Calculated properties

Tl2CrCl3F (Cmmm); r2SCAN+U+rVV10 shifted to the HSE06 gap; refractive index n (λ → ∞) 2.06; high-frequency dielectric constant ε_∞ 4.26; RI at 589 nm 2.14; long-wavelength Δn 0.065; birefringence at 589 nm 0.085; threshold energy for direct absorption of 1 per micrometer 2.98 eV